Calculations on Au2O8Pd5(100) surface (P2_1/c, no. 14) with r2SCAN yield a specific surface energy of 1.18 J/m².
Calculations on B3CuS3Se (C2/m, no. 12) with HSE06 yield a theoretical Eg (direct) of 1.26 eV.
With r2SCAN, we obtain for KMoO3 (Pm-3m) a magnetic moment of 0.03 μ_B/atom.
Calculations on AlO6Y3 (Cmc2_1, no. 36) with Boltzmann equation in r²SCAN yield a ratio of coherence conductivity κc to total lattice thermal conductivity κL at 300 K (BTE with the r2SCAN functional) of 8.48 % and an average phonon linewidth-to-frequency ratio at 300 K from the Boltzmann transport equation with r2SCAN of 1.81 %.
Calculations on Bi2MgO2F4 (P21/c) with HSE06 yield an average volume per atom of 13.2 Å³/atom.
Calculations on O6TaV2 (P4_1, no. 76) (temperature: 300) with HSE06 (remark: without scattering by spins) yield a largest eigenvalue of the κl tensor at 300 K (HSE06 + BTE) of 5.22 W/(m K), a mean phonon thermal conductivity κph at 300 K for isotopically pure material (Boltzmann transport, HSE06) of 4.94 W/(m K), a lattice contribution to the a-axis thermal conductivity at 300 K (HSE06 + BTE) of 4.77 W/(m K), a lattice thermal conductivity κb at 300 K from HSE06 BTE calculations of 4.77 W/(m K) and a HSE06 lattice thermal conductivity κ_lat in the c direction at 300 K from the phonon Boltzmann equation of 5.22 W/(m K).
With r²SCAN+U, we obtain for AlBaLiO12Si3V2 (P2_1, no. 4) a modulus of elasticity in shear of 45 GPa and a Young modulus of 118 GPa.
With HSE06 with spin-orbit coupling, we obtain for Hg3O (P3_121, no. 152) an overall single-axis fraction of the CBM spin texture (HSE06) of 88 %, a HSE06 VBM valley splitting of 21 meV and a HSE06 lowest direct band gap minus fundamental band gap, both including spin–orbit coupling of 0.73 eV.
With r2SCAN, we obtain for AlGa2Hf(221) surface (P4/mmm, no. 123) an electron work function of 4.21 eV.
Calculations on O4SnSr3(110) surface (I-43m, no. 217) with r2SCAN yield a specific surface energy of 0.85 J/m².
Calculations on PdRa6Te3 (P-3m1, no. 164) with r²SCAN+rVV10 yield a volumetric mass density of 5.95 g/cm³, a formation energy with respect to competing phases of 67 meV per atom, a cohesive energy of 3.44 eV per atom and an electronic DOS g(EF) of 0.38 per eV per atom.
With r2SCAN, we obtain for Mg6ZnBe5Si6O24 (P1) an average volume per atom of 10.7 Å³/atom.